Computed values

Compound  System  Functional  Remark  Oxygen-17 quadrupolar coupling C_Q [MHz]  Asymmetry ηQ of the quadrupole coupling tensor
amorphous InGaZnO4 of low density (5.24 g/cm³)  O atom (bonded to 2 Ga and 1 Zn; 2.58 Å from the defect) at an O vacancy (charge +2; the missing O was bonded to 1 Ga and 2 Zn; nearest metals Zn at 1.9 Å, Zn at 2.0 Å, Ga at 2.2 Å, Zn at 3.3 Å and Ga at 3.5 Å)  r2SCAN meta-GGA  such values missed their lab check; a learned potential made the glass  -5.00  0.73